β-Si3N4(0001) with 6.0 NH2 and 6.0 NH per nm², Si atom (in C3H7Cl2Si; bonded to C and 2 Cl, and to N of the surface) of the adsorbed product of the step N-H* + Si(nPr)Cl3 → N-Si(nPr)Cl2* + HCl, coverage 0.67 per nm²
functional: HSE06 ΔSCF on r2SCAN+rVV10 geometries
remark: not checked against measurements; the product may have lower forms
core-level Si 2p3/2 binding-energy shift (relative to Si bonded to C and 3 Cl in gaseous Si(nPr)Cl3): -2.58 eV

amorphous SiO2 with 4.1 Si-CH3 per nm², Si atom (in Cl3Si; bonded to 3 Cl, and to O of the surface) of reacted SiCl4 (split into Cl3Si (on O) and Cl (on Si)), coverage 0.69 per nm²
functional: r2SCAN ΔSCF on r2SCAN+rVV10 geometries
remark: not checked against measurements; one small patch, and a learned potential made the glass; other products may be lower
core-level Si 2p3/2 binding-energy shift (relative to Si bonded to 4 Cl in gaseous SiCl4): -1.54 eV
initial-state part of the Si 2p3/2 shift (relative to Si bonded to 4 Cl in gaseous SiCl4): -0.85 eV
final-state (screening) part of the Si 2p3/2 shift (relative to Si bonded to 4 Cl in gaseous SiCl4): -0.69 eV

Si(100)-(2×1), with one H on each dimer atom, Si atom (in Cl2Si; bonded to 2 Cl, and to 2 Si of the surface) of reacted SiCl2 (inserted into a surface Si-Si bond), coverage 0.85 per nm²
functional: PBEsol ΔSCF on r2SCAN+rVV10 geometries
remark: not checked against measurements; other products may be lower
core-level Si 2p3/2 binding-energy shift (relative to Si bonded to 2 Cl in gaseous SiCl2): -3.55 eV

bare Al(111) surface, Si atom (in ClH2Si; bonded to 2 H and Cl, and to Al of the surface) of reacted SiH2Cl2 (split into ClH2Si (on Al) and Cl (on Al)), surface coverage 0.91 nm⁻²
functional: PBEsol ΔSCF on r2SCAN+rVV10 geometries
remark: not checked against measurements; other products may be lower
core-level Si 2p3/2 binding-energy shift (relative to Si bonded to 2 H and 2 Cl in gaseous SiH2Cl2, after adding the adsorbate-free surface's work function): -4.27 eV

bare a-InGaZnO₄ surface, Si atom (bonded to 2 H and N, and to O of the surface) of intact adsorbed SiH3(NiPr2), surface coverage 0.86 nm⁻²
functional: r2SCAN ΔSCF on r2SCAN+rVV10 geometries
remark: not checked against measurements; one small patch, and a learned potential made the glass; partly dissociated, with a bond stretched by over 18%; at best metastable, as a reacted form is lower; a bond of the surface opens
core-level Si 2p3/2 binding-energy shift (relative to Si bonded to 3 H and N in gaseous SiH3(NiPr2)): 0.86 eV
initial-state part of the Si 2p3/2 shift (relative to Si bonded to 3 H and N in gaseous SiH3(NiPr2)): 2.24 eV
final-state (screening) part of the Si 2p3/2 shift (relative to Si bonded to 3 H and N in gaseous SiH3(NiPr2)): -1.38 eV

clean (110) surface of NiAl, Si atom (in CH3Cl2Si; bonded to C and 2 Cl, and to Ni of the surface) of reacted SiMeCl3 (split into CH3Cl2Si (on Ni) and Cl (on Al and Ni)), surface coverage 1.08 nm⁻²
functional: r2SCAN ΔSCF on r2SCAN+rVV10 geometries
remark: not checked against measurements; other products may be lower
core-level Si 2p3/2 binding-energy shift (relative to Si bonded to C and 3 Cl in gaseous SiMeCl3, after adding the adsorbate-free surface's work function): -3.26 eV
initial-state part of the Si 2p3/2 shift (relative to Si bonded to C and 3 Cl in gaseous SiMeCl3, after adding the adsorbate-free surface's work function): -0.49 eV
final-state (screening) part of the Si 2p3/2 shift (relative to Si bonded to C and 3 Cl in gaseous SiMeCl3, after adding the adsorbate-free surface's work function): -2.77 eV

(0001)-oriented α-Al₂O₃ with its surface hydroxylated to 15.3 bridging OH per nm², Si atom (bonded to 2 Cl, and to O of the surface) of intact adsorbed SiCl2, surface coverage 0.73 nm⁻²
functional: r2SCAN ΔSCF on r2SCAN+rVV10 geometries
remark: not checked against measurements
core-level Si 2p3/2 binding-energy shift (relative to Si bonded to 2 Cl in gaseous SiCl2): -3.37 eV
initial-state part of the Si 2p3/2 shift (relative to Si bonded to 2 Cl in gaseous SiCl2): -2.00 eV
final-state (screening) part of the Si 2p3/2 shift (relative to Si bonded to 2 Cl in gaseous SiCl2): -1.37 eV

bare Ru(0001), Si atom (in C3H9Si; bonded to 3 C, and to 3 Ru of the surface) of reacted SiMe3Cl (split into C3H9Si (on Ru) and Cl (on Ru)), coverage 0.99 per nm²
functional: r2SCAN ΔSCF on r2SCAN+rVV10 geometries
remark: not checked against measurements; other products may be lower
core-level Si 2p3/2 binding-energy shift (relative to Si bonded to 3 C and Cl in gaseous SiMe3Cl, after adding the adsorbate-free surface's work function): -2.21 eV
initial-state part of the Si 2p3/2 shift (relative to Si bonded to 3 C and Cl in gaseous SiMe3Cl, after adding the adsorbate-free surface's work function): 0.62 eV
final-state (screening) part of the Si 2p3/2 shift (relative to Si bonded to 3 C and Cl in gaseous SiMe3Cl, after adding the adsorbate-free surface's work function): -2.83 eV

monoclinic ZrO₂(1̄11) hydroxylated to 4.5 bridged OH groups/nm², Si atom (bonded to 3 C and Cl) of intact adsorbed SiMe3Cl, surface coverage 0.75 nm⁻²
functional: HSE06 ΔSCF on r2SCAN+rVV10 geometries
remark: not checked against measurements; at best metastable, as a reacted form is lower
core-level Si 2p3/2 binding-energy shift (relative to Si bonded to 3 C and Cl in gaseous SiMe3Cl): -0.46 eV

bare RuAl(110), Si atom (bonded to 4 I, and to Al of the surface) of intact adsorbed SiI4, coverage 1.00 per nm²
functional: r2SCAN ΔSCF on r2SCAN+rVV10 geometries
remark: not checked against measurements; at best metastable, as a reacted form is lower
core-level Si 2p3/2 binding-energy shift (relative to Si bonded to 4 I in gaseous SiI4, after adding the adsorbate-free surface's work function): -3.65 eV
initial-state part of the Si 2p3/2 shift (relative to Si bonded to 4 I in gaseous SiI4, after adding the adsorbate-free surface's work function): -1.45 eV
final-state (screening) part of the Si 2p3/2 shift (relative to Si bonded to 4 I in gaseous SiI4, after adding the adsorbate-free surface's work function): -2.20 eV

0.5 ML O(3-fold hollow)/Mo(110)-(2×1), Si atom (bonded to 4 F, and to O of the surface) of intact adsorbed SiF4, surface coverage 0.89 nm⁻²
functional: RPBE ΔSCF on r2SCAN+rVV10 geometries
remark: not checked against measurements; partly dissociated, with a bond stretched by over 18%; at best metastable, as a reacted form is lower
core-level Si 2p3/2 binding-energy shift (relative to Si bonded to 4 F in gaseous SiF4, after adding the adsorbate-free surface's work function): -3.40 eV

bare TiN(100), Si atom (bonded to 3 H and N, and to N of the surface) of intact adsorbed trisilylamine, coverage 0.86 per nm²
functional: r2SCAN ΔSCF on r2SCAN+rVV10 geometries
remark: not checked against measurements; at best metastable, as a reacted form is lower
core-level Si 2p3/2 binding-energy shift (relative to Si bonded to 3 H and N in gaseous SiH3(NSi2H6), after adding the adsorbate-free surface's work function): -2.60 eV
initial-state part of the Si 2p3/2 shift (relative to Si bonded to 3 H and N in gaseous SiH3(NSi2H6), after adding the adsorbate-free surface's work function): 0.12 eV
final-state (screening) part of the Si 2p3/2 shift (relative to Si bonded to 3 H and N in gaseous SiH3(NSi2H6), after adding the adsorbate-free surface's work function): -2.72 eV

bare Cu(111) surface, Si atom (bonded to 3 H and Cl, and to 2 Cu of the surface) of intact adsorbed SiH3Cl, surface coverage 1.14 nm⁻²
functional: PBEsol ΔSCF on r2SCAN+rVV10 geometries
remark: not checked against measurements; at best metastable, as a reacted form is lower
core-level Si 2p3/2 binding-energy shift (relative to Si bonded to 3 H and Cl in gaseous SiH3Cl, after adding the adsorbate-free surface's work function): -2.30 eV

clean CoSi₂(111) surface with Si–Co–Si trilayer termination, Si atom (bonded to 2 H and 2 N) of intact adsorbed SiH2(NHtBu)2, surface coverage 0.91 nm⁻²
functional: RPBE ΔSCF on r2SCAN+rVV10 geometries
remark: not checked against measurements; at best metastable, as a reacted form is lower
core-level Si 2p3/2 binding-energy shift (relative to Si bonded to 2 H and 2 N in gaseous SiH2(NHtBu)2, after adding the adsorbate-free surface's work function): -0.05 eV

hydroxylated m-HfO₂(1̄11) slab with 2.3 singly coordinated and 2.3 bridge-bonded OH groups per nm² of surface, Si atom (bonded to O and 3 C) of intact adsorbed SiMe3(OEt), surface coverage 0.76 nm⁻²
functional: PBEsol ΔSCF on r2SCAN+rVV10 geometries
remark: not checked against measurements
core-level Si 2p3/2 binding-energy shift (relative to Si bonded to O and 3 C in gaseous SiMe3(OEt)): 0.10 eV

Ir(111) surface with a 1/4 ML (2×2) oxygen overlayer in fcc hollow sites, Si atom (bonded to H and 3 Cl, and to O and Ir of the surface) of intact adsorbed SiHCl3, surface coverage 0.98 nm⁻²
functional: RPBE ΔSCF on r2SCAN+rVV10 geometries
remark: not checked against measurements; partly dissociated, with a bond stretched by over 18%; at best metastable, as a reacted form is lower
core-level Si 2p3/2 binding-energy shift (relative to Si bonded to H and 3 Cl in gaseous SiHCl3, after adding the adsorbate-free surface's work function): -2.81 eV